| crystal | system | method | remark | result |
|---|---|---|---|---|
| clean Si(111)-2×2 with adatoms | band of the bend of SiH bonded to four Si (2 modes per cell) at the reacting site after the step Si2H6(g) → Si2H5* + H* (at an adatom and the nearest rest atom (bare Si and bare Si)), 1.5 nm² cell | PBEsol | not checked against measurements; the product may have lower forms; rough, from few k-points | IIR per cell (in-plane, x + y) 650 km/mol |
| a-In-Zn-O (cation ratio In:Zn = 1:3) | O atom (bonded to 2 In and 2 Zn; 3.41 Å from the defect) at an O vacancy (charge +2; the missing O was bonded to 3 In and 1 Zn; nearest metals In at 2.0 Å, In at 2.2 Å, In at 2.6 Å, Zn at 2.8 Å and Zn at 2.9 Å) | r2SCAN | not checked against measurements; a learned potential made the glass; includes a lasting rearrangement of the glass; without the cell's charged background, about 0.2 eV higher per unit of positive charge; with the core hole its sign may differ | O 1s BE shift (initial state only) vs. mean O BE of the defect-free film 0.54 eV; initial-state O 1s core-level binding energy shift relative to the same atom in the defect-free structure 0.09 eV |